Computed values

free-standing (011) slab of polar orthorhombic (Pca21) HfO2 with 8 cation layers, polar axis: c, adsorbed NH3: 3 per face, cell area: 37 Å²
functional: LDA on r²SCAN+rVV10 geometries
remark: not checked against measurements; includes the effect of the field from its faces' net charge; rough, as the bare film leaves this phase
energy change from the bare film (per NH3 taken up, negative if favorable): -1.103 eV

free-standing (011) slab of polar orthorhombic (Pca21) ZrO2 with 8 cation layers, polar axis: c, adsorbed HCl: 3 per face, cell area: 38 Å²
functional: PBEsol on r²SCAN+rVV10 geometries
remark: not checked against measurements; includes the effect of the field from its faces' net charge; it may have no barrier to the lower form; rough, as the bare film leaves this phase; only metastable
energy change from the bare film (per HCl taken up, negative if favorable): -0.981 eV

free-standing (001) slab of polar orthorhombic (Pca21) Hf0.5Zr0.5O2 with 4 cation layers, c as the polar axis, Hf and Zr alternating plane by plane, 26 Å² slab cell with 1 × (F replacing O on its negative face plus F⁻ added on its positive face)
functional: r²SCAN on r²SCAN+rVV10 geometries
remark: not checked against measurements; rough, as the bare film leaves this phase
energy change from the bare film (per pair of charges put on the faces, taking up HF and giving off H2O, negative if favorable): -1.529 eV